Compound  Symmetry  Theory  Remark  Formation energy [eV per atom]  experiment
Cu1 O4 S1  Pmn2_1  GGA-PBE  doubtful: it includes the strain energy of another functional's geometry  -0.90  Cu1 O4 S1 (Pnma): formation enthalpy -771.4 kJ/mol (298 K)
CaCd2PSb  P3m1  GGA-PBE  -  -0.49  -